Computed values

DFT (r2SCAN) gives Ca2PtBi3 (R32) (remark: doubtful: this method may have relaxed the cell to another structure than the given one) a density of states within about 0.4 eV of the Fermi level of 0.553 states/eV per atom, a shear modulus (Hill average) of 6.77 GPa, a Young's modulus (Hill average) of 18.74 GPa and a highest zone-centre vibration of the computed cell of 201.1 cm⁻¹.
DFT (PBEsol) predicts that Pt3Au6ZnHg2 (Cmm2) (-2% biaxial strain in the (100) plane) has a density of states within about 0.4 eV of the Fermi level of 0.309 states/eV per atom and a mean in-plane stress, positive in tension of -2.138 GPa.
AM05+SOC predicts that Li3HfZr2Se6 (P-31m) has a density of states within about 0.4 eV of the Fermi level of 0.402 states/eV per atom.
DFT (r2SCAN) predicts that Mg3Sc6Hf2Ti (Cmmm) has a density of states within about 0.4 eV of the Fermi level of 0.991 states/eV per atom, a highest zone-centre vibration of the computed cell of 250.2 cm⁻¹ and an energy of mixing from MgSc2Hf and MgSc2Ti in the P4/mmm structure of 5.325 meV/atom.
DFT (r2SCAN) gives Ba3Sr5Pb16 (Pm) (on the lattice of Ba3Sr5Sn16) a density of states within about 0.4 eV of the Fermi level of 0.423 states/eV per atom.
DFT (r2SCAN) predicts that Rh2FeGa (P4/mmm) has a density of states within about 0.4 eV of the Fermi level of 0.526 states/eV per atom, a spin polarisation near the Fermi level of -50.84 %, a highest zone-centre vibration of the computed cell of 271.5 cm⁻¹ and a largest spin moment on one atom of 3.374 μB.
r2SCAN+SOC gives BaMgCu2 (C2/m) a density of states within about 0.4 eV of the Fermi level of 0.505 states/eV per atom.
rMS-RPBEl predicts that TaZr2Si3C6 (P3m1) (remark: doubtful: the average over energy may be far from the value at the Fermi level itself, and can even change the other way) has a density of states within about 0.4 eV of the Fermi level of 0.234 states/eV per atom.
MS0 predicts that TaWB2 (C2) has a density of states within about 0.4 eV of the Fermi level of 0.315 states/eV per atom.
TM gives Mo8SiGe3 (P422) a density of states within about 0.4 eV of the Fermi level of 0.797 states/eV per atom.
DFT (LDA) gives Sn4SiGe5 (Cm) a density of states within about 0.4 eV of the Fermi level of 0.070 states/eV per atom.
vdW-DF-cx predicts that TiCu2 (Cmcm) has a density of states within about 0.4 eV of the Fermi level of 0.611 states/eV per atom.